Calculated properties

4H-SiC in P63mc, S on C's site next to interstitial O, 4H polytype, charge +1, spin 1/2, on the quasi-cubic site of C, about C1 symmetry | PBEsol on HSE06 geometries (remark: this charge is never the stable one) | total spin population on the C atoms 0.75 electrons | total spin population on the O atoms 0.12 electrons | total spin population on the S atoms 0.00 electrons | total spin population on the Si atoms 0.13 electrons
amorphous phase of In-Ga-Zn-O with 2:3:1 cation stoichiometry, Ga atom (bonded to 4 O at 1.84 to 1.88 Å), defect-free, quenched sample 8 | r²SCAN with semicore states (remark: such values missed their lab check; a learned potential made the glass) | quadrupole interaction constant C_Q of the ⁷¹Ga nucleus 12.5 MHz
an extra Al atom in amorphous MgAl2O4, charge +3, mean over cells | RPA on r²SCAN's orbitals (remark: not checked against measurements; a learned potential made the glass; a lower path may be missing; from 1 of 2 cells) | correction to the r2SCAN migration barrier, 10 Å from the minimum-energy site 0.01 eV
cobalt monosilicide in P2_13, O atoms dispersed at random in the lattice interstices, 6.2 per 100 lattice sites, begun with parallel moments, atoms at rest, averaged over directions | r²SCAN + Kubo-Greenwood on PBEsol geometries (remark: not checked against measurements; unreliable and perhaps mostly an artifact, as the method gives even the perfect crystal a sizable resistivity; the host has few or slow carriers, so it may be off severalfold; this functional tends to overestimate metals' moments) | ρ_0↑ (↑ = spin parallel to the starting moments) 860 micro-ohm cm | spin-down residual resistivity (spin antiparallel to the initial moments) 1500 micro-ohm cm
aluminum nitride, Al_i, net spin 1 μB at charge 0 and 0 μB at charge -1, in a metastable form at charge -1 | DD-r²SCAN | ΔQ (0/-1) 1.76 amu^½ Å | peak atomic displacement for the 0/-1 charge-state pair 0.15 Å
surface reaction H2O_ads → OH_ads + H_ads on Rh(211) with 2.8 × 10¹⁴ cm⁻² of preadsorbed CH2CHCH2, 1.07 nm² cell | rev-vdW-DF2 (remark: not checked against measurements) | reaction energy with each species adsorbed separately -0.24 eV
clean In0.5Ga0.5As(110) surface, N atom (bonded to 2 H and N) of intact adsorbed N2H4, coverage 0.69 per nm² | r²SCAN on r²SCAN+rVV10 geometries (remark: the alloy is an ordered stand-in) | Bader charge on N in the ground state -0.79 e | Q_Bader of N (final state, incl. core-hole charge) -0.89 e | adsorbate's uptake of Bader electrons in response to core ionisation (overstates the charge transfer) 0.31
the reaction CH3CH2OH* → CH3CHOH* + H* on Ru(0001) precovered with 2.0 CH2CHCHCH2 per nm², 1.02 nm² cell | harmonic transition-state theory on r²SCAN+rVV10//rev-vdW-DF2 (remark: the same calculation in rev-vdW-DF2 missed its lab check on clean surfaces' barriers; any barrier to entering the layer is left out) | log₁₀ of the reaction probability per gas-surface collision at 300 °C, without blocking by the layer -2.9
the reaction SiH3CH3* → CH3* + SiH3* on Si-terminated tetragonal WSi2(112) precovered with 14.5 Si per nm², 1.24 nm² cell | harmonic transition-state theory on rev-vdW-DF2 (remark: this method missed its lab check on clean surfaces' barriers; the surface itself rearranges; the layer rearranges into a lower form than its reference; the search may have missed a lower arrangement of the layer) | log10 γ at 300 °C, γ = reaction probability per gas-surface collision -14.2
Hf interstitial in a-Ta50Si20N30, relaxed from the largest voids, mean over sites | PBEsol on r²SCAN geometries (remark: the same calculation in r2SCAN missed its lab check; a learned potential made the glass; other atoms move most in some hops; a lower path may be missing; single hops understate the barrier to diffusion) | lowest single-hop migration barrier 2.46 eV
InAlP2 in P-4m2, Sr_Al | hybrid DFT (HSE06) (remark: not checked against measurements) | highest stable charge state 0.00 e | q_min (lowest stable charge state) -1 e
interfacial W at coincident Ir(111)/TiN(001), one solute atom per 1.02 nm², matched at 16:11 surface cells, rotated by 4.3°, TiN strained by 3.6% and 0.3% | RPBE (remark: the same calculation in r2SCAN missed its lab check; an idealized interface, with no sites tried inside the TiN) | effect of solute on work of separation, per solute atom, Rice-Wang (positive = cohesion-enhancing, negative = embrittling), TiN-side fracture surface carrying the solute 6.22 eV
reaction MoHCp(CO)3* → MoCp(CO)3* + H* on Mo(110) precovered with 1.7 (Cp) per nm², 1.75 nm² cell | harmonic transition-state theory on rev-vdW-DF2 (remark: this method missed its lab check on clean surfaces' barriers; an adsorbed state may be short-lived; it may split as it lands; may be too fast, as any rise to the separated fragments isn't counted) | log10 of the rate constant of the forward reaction in s⁻¹ at 200 °C 13.0 | log10 of the rate constant of the forward reaction in s⁻¹ at 300 °C 13.0 | log10 of the rate constant of the forward reaction in s⁻¹ at 400 °C 13.0
amorphous In-Zn mixed oxide with a molar In-to-Zn ratio of 1:1, In atom (bonded to 6 O at 2.07 to 2.31 Å), defect-free, quenched sample 6 | r²SCAN with semicore states (remark: such values missed their lab check, which had only other elements; a learned potential made the glass) | ¹¹⁵In quadrupolar coupling constant C_Q -232 MHz
titanium diboride in P6/mmm, vacancy-mediated migration of Ge, on Ti's site, paired with a vacancy of Ti, rich limits set by the pure elements or spontaneous vacancies, ignoring other compounds | optB86b-vdW on r²SCAN geometries (remark: the same calculation in r2SCAN missed its lab check; may not be converged with the cell's size; diffusion in real samples may be far faster) | Q with thermal equilibrium vacancies (Ti-rich limit) 9.35 eV | Q with thermal equilibrium vacancies (B-rich limit) 6.06 eV
clean TiN(100) surface, Cl atom (bonded to W, and to Ti of the surface; one of 4 alike) of intact adsorbed WCl5, coverage 0.86 per nm² | RPBE ΔSCF on r²SCAN+rVV10 geometries (remark: its lab check passed, but had no case like this) | binding energy of the Cl 2p3/2 photoemission line (zero at the Fermi level, calibrated using one measured line) 199.10 eV
gas-phase proton-transfer reaction SiF(OCH3)3 + HF → SiF2(OCH3)2 + CH3OH | PW6B95-D3(BJ)//ωB97X-D3(BJ) | ΔH_rxn at 298 K -35.4 kJ mol⁻¹
fifth transition state in the aqueous cleavage of the Ge-O bond of Ge(OH)F2-OSiH3 (a cluster model of SiGe's oxide) by water, 3 further explicit waters, in pure water, associative path; at this point: Ge-O breaks | B3LYP-D4/C-PCM | interatomic distance r(Ge-O) for the bond to the departing group 2.902 Å | modulus of the imaginary frequency ω_i 60 1/cm
In4AsP3 in P-43m, Pt_i, an ordered alloy | r²SCAN+rVV10 with HSE06 band edges (remark: a lower state may be missing) | no-phonon line energy for electron trapping by the defect in charge state +1 0.79 eV | relaxation energy E_rel (electron capture, initial charge +1) 0.18 eV | mean phonon energy E_ph for capture of an electron by the +1 charge state 27 meV | lower limit on the Huang–Rhys factor for electron capture by a center of charge +1 6.5 | classical activation energy for non-radiative electron capture by a centre of charge +1 0.54 eV | emission linewidth at 300 K for electron capture by the +1 charge state 0.23 eV
reaction Ta((CH3)3CN)(N(CH3)2)2(NH2)* → Ta((CH3)3CN)(N(CH3)2)2* + NH2* on N-terminated ε-TaN(10-11) | harmonic transition-state theory on rev-vdW-DF2 (remark: this method missed its lab check on barriers; the barrier may be far too high, as the path may not begin at the reactant's lowest pose) | log10 of the rate constant of the forward reaction in s⁻¹ at 200 °C 4.7 | log10 of the rate constant of the forward reaction in s⁻¹ at 300 °C 6.3 | log10 of the rate constant of the forward reaction in s⁻¹ at 400 °C 7.4 | log10 of the reverse rate constant in s⁻¹ at 300 °C, per site at unit coverages -4.8
interstitial H near the interfaces of ZrO2 on an interfacial SiO2 layer on Si(001), 0.7 Å into the amorphous SiO2 from interface 2, the first interface of SiO2 with ZrO2, bonded to 1 O at charge +1, bonded to 1 Si at charge -1 | DFT (r2SCAN) (remark: one site in one model; includes a wider rearrangement of the stack; its depth differs with its charge; the same calculation in HSE06 missed its lab check) | +1/-1 CTL with respect to the VBM of Si 0.09 eV
amorphous In-Ga-Zn oxide (In:Ga:Zn = 3:2:1), O atom (bonded to 2 In, 1 Ga and 1 Zn at 1.96 to 2.32 Å), defect-free, quenched sample 8 | r²SCAN with semicore states (remark: such values missed their lab check; a learned potential made the glass) | ¹⁷O NMR quadrupolar coupling parameter C_Q -2.57 MHz
Al2Ca in Fd-3m, nearest-neighbor N_i–Va_Ca pair | DFT-PBEsol (remark: not checked against measurements; a host atom left its site as it relaxed) | formation energy above that of the most favorable N site, at the Al-rich extreme where the formation energy of a native defect falls to zero 0.91 eV | formation energy above that of the most favorable N site, at the Ca-rich extreme where the formation energy of a native defect falls to zero 2.92 eV | E_f − E_f,min for N sites at mid-range chemical potentials 1.92 eV
La,F-codoped t-Hf0.5Zr0.5O2 (P42/nmc) with 12.5% La on the cation sublattice and 6.25% F on the anion sublattice, stress-free, one quasi-random Hf14Zr14La4O60F4 cell | r²SCAN+rVV10 (remark: this method missed its lab check; the tetragonal cell is distorted, and is tetragonal only on average) | direction-averaged clamped-strain static permittivity 30.2 | minimum principal static dielectric constant (clamped, constant strain) 24.9 | second-largest principal static permittivity at constant strain 31.4 | maximum principal value of the clamped static dielectric tensor (constant strain) 34.1
initially unpassivated palladium (111) surface with oxygen adsorbed to an areal density of 22.9 atoms/nm², 0.79 nm² cell | r²SCAN+rVV10 (remark: a rebuilt layer, which a real surface needn't reach; from a provisional projection; its electronic state is in doubt; r2SCAN+rVV10's magnetism here may be an artefact) | bond-averaged O-Pd ICOHP for added O atoms with Pd coordination number 3 -3.27 eV | mean oxygen–palladium bond order (ICOBI) for added oxygen bound to 3 Pd 0.46
monoclinic zirconium dioxide in P2_1/c, O_i, net spin 1 μB at charge -1 and 0 μB at charge -2 | hybrid DFT (HSE06) (remark: one charge is never the lowest (negative U)) | ΔQ (-1/-2) 3.56 amu^½ Å | peak atomic displacement for the -1/-2 charge-state pair 0.39 Å
gallium nitride, nearest-neighbor Al_Ga–Va_Ga pair, net spin 2 μB at charge +1 and 3 μB at charge 0, in a metastable form at charge +1 | DFT (r2SCAN) (remark: may be a broken-symmetry spin state; the spin is unsure; such barriers missed their lab check, and real ones can be far lower) | ΔE_b for hole capture, q = 0 (classical, from potential energy curves along the configuration coordinate) 0.06 eV | nonradiative hole capture barrier in the Marcus approximation, charge state 0 before capture 0.06 eV
gaseous Sn(Me-amd)2, name: bis(N,N'-dimethylacetamidinato)tin | B2GP-PLYP-D3(BJ)//ωB97X-D3(BJ) (remark: not checked against measurements) | ionisation energy (vertical) 7.29 eV | adiabatic ionisation energy 6.63 eV
Ta(CH3)3Cl2* → Ta(CH3)3Cl* + Cl* on the Al-terminated Al3Ta(110) surface with 5.0 C2H5/nm² preadsorbed, 1.4 nm² cell | rev-vdW-DF2 (remark: this method missed its lab check on clean surfaces' barriers; the barrier may be too high, as the path starts above the reactants' lowest state; the layer rearranges into a higher form than its reference, and a lower one may exist) | transition-state energy relative to the adsorbed reactant 1.15 eV | transition-state energy referenced to the vapor-phase reactant 0.72 eV
SiHMe3 adsorbed on Ge(100)-(2×1), with one OH and one H on each dimer, and every OH on the same side of the row, coverage 0.78 per nm², reacted: split into SiC3H10O (with OH from the surface, unbound) and H (on Ge), 1 Si-H bond opened | r²SCAN+rVV10 (remark: not checked against measurements; other products may be lower) | energy change on reactive adsorption of the gas-phase molecule (negative if exothermic) -1.42 eV
amorphous In-Ga mixed oxide with a molar In-to-Ga ratio of 1:2, In atom (bonded to 6 O at 2.11 to 2.35 Å), defect-free, quenched sample 7 | LAK on r²SCAN geometries (remark: such values missed their lab check, which had only other elements; a learned potential made the glass) | ¹¹⁵In quadrupolar coupling constant C_Q 163 MHz
gaseous LaEt2(OH)⁺, doublet, rearranged, cation of: diethyl(hydroxo)lanthanum | ωB97X-D3(BJ) | shortest lanthanum–carbon distance 2.407 Å | La–O distance 2.100 Å